Computed values

Within HSE06 hybrid DFT, rhombohedral BiO6Sc3 [R3, #146] (under uniaxial strain of +1% in the [0001] direction) is found to have a computed band gap of 4.2 eV.

Within PBEsol+D3(BJ), orthorhombic AlAs2In2Sb [Imm2, #44] (under uniaxial strain of +2% in the [001] direction) (remark: doubtful: so small a gap may close between the k-points) is found to have a computed band gap of 0.0 eV.